Computed values

Ti4PtZn (P4/mmm) / optB88-vdW (remark: doubtful: it includes the strain energy of another functional's geometry) / formation energy: -0.44 eV/atom
K2LiNbO4 (I-4) / MACE-MPA-0 (machine-learned potential) (remark: doubtful: it relaxed to a cell whose proportions differ from the given one's by over 8%) / formation energy: -2.35 eV/atom
As5B3GaIn (Cm) / PBEsol / formation energy: 0.06 eV/atom
CrMn2Pt (P4/mmm) / TM (remark: doubtful) / formation energy: -0.23 eV/atom
AlMnPdRu (F-43m) / PBEsol (remark: not the ground state) / formation energy: -0.40 eV/atom
YZnPO (P4/nmm) / r2SCAN / formation energy: -2.08 eV/atom
KAlSnO4 (I-4) / PBEsol / formation energy: -2.08 eV/atom
CaGa2SiP3N (Cm) / PBEsol / formation energy: -0.50 eV/atom
As2Ga5PSb2 (Imm2) / PBEsol+D3(BJ) (remark: doubtful: it includes the strain energy of another functional's geometry) / formation energy: -0.16 eV/atom
Fe4Ga3 (I4/mmm) / LDA (remark: doubtful: it includes the strain energy of another functional's geometry) / formation energy: -0.06 eV/atom
NiPdSi2 (Pmm2) / PBEsol / formation energy: -0.53 eV/atom
Sr2ScNbO6 (Fm-3m) / r2SCAN / formation energy: -3.41 eV/atom
Cd7Se6Te (R3m) / PBEsol / formation energy: -0.53 eV/atom
O6PbSc2Sn (R3) / HSE06 / formation energy: -2.49 eV/atom
AgGa7 (Fm-3m) / r2SCAN / formation energy: 0.13 eV/atom
ordered GaAs0.4Sb0.6 (Imm2) / LDA / formation energy: -0.20 eV/atom
Hg6S2Se5Zn (R3m) / r2SCAN / formation energy: -0.31 eV/atom
AlGaIn2P4 (R3m) / PBEsol / formation energy: -0.32 eV/atom
Cl4CsInRb2 (P2/m) / PBEsol / formation energy: -1.68 eV/atom
stannite CdCu2SnTe4 / HSE06 (remark: doubtful: it includes the strain energy of another functional's geometry) / formation energy: -0.35 eV/atom
YHfCu (P4/nmm) / PBEsol / formation energy: -0.09 eV/atom
Pt3SSe5 (R3) / rVV10 / formation energy: -0.37 eV/atom
Cs2IrKO6 (Fm-3m) / MACE-MPA-0+D3(BJ) (machine-learned potential) / formation energy: -1.24 eV/atom
ordered Zn0.25Hg0.75S (R3m) / BEEF-vdW / formation energy: -0.23 eV/atom
Ba6MgS8Zn (R32) / r2SCAN+rVV10 / formation energy: -2.18 eV/atom
AsBaMg2P (P3m1) / vdW-DF3-opt1 / formation energy: -1.01 eV/atom
Os2S5 (C2/m) / optB86b-vdW (remark: doubtful: it includes the strain energy of another functional's geometry) / formation energy: -0.06 eV/atom
Ga4P2AsSb (I-42m) / PBEsol / formation energy: -0.27 eV/atom
Cd3O5Sr2 (Cmmm) / PBEsol / formation energy: -1.58 eV/atom
Ru2AlP (P4/mmm) / SCAN / formation energy: -0.66 eV/atom
AuIrVW (Pmmm) / HSE06 / formation energy: -0.04 eV/atom
Cu4NbRu (F-43m) / PBEsol / formation energy: -0.02 eV/atom